With r2SCAN, we obtain for MgAg2Sb (magnesium silver antimonide) [P4/mmm] a DOS(E_F) of 0.22 per eV per atom. With r2SCAN, we obtain for BaPt3Si (barium platinum silicide) [P4mm] a DOS(E_F) of 0.19 per eV per atom. Calculations on the Y-Sc-Cu-Zn compound YScCuZn [F-43m] with r2SCAN yield a DOS(E_F) of 0.71 per eV per atom. Calculations on Ce2MgSi2 (cerium magnesium silicide) [P4/mbm] with r2SCAN yield a DOS(E_F) of 0.64 per eV per atom. Calculations on the Y-Ni compound Y3Ni4 [Immm] with r2SCAN yield a DOS(E_F) of 0.74 per eV per atom. With r2SCAN, we obtain for the Co-Ni-Ir compound Co2NiIr2 [P-1] a DOS(E_F) of 0.96 per eV per atom. Calculations on LaIn2Sb2 (lanthanum indium antimonide) [Cmcm] with r2SCAN+rVV10 yield a DOS(E_F) of 0.28 per eV per atom. With r2SCAN, we obtain for CaNiRuAs2 (calcium nickel ruthenium arsenide) [I-4m2] a DOS(E_F) of 0.58 per eV per atom.